Computed values

Pm2Hf2O7 (Fd-3m) | r²SCAN | dNN(Hf–O) 2.08 Å | dNN(Pm–O) 2.30 Å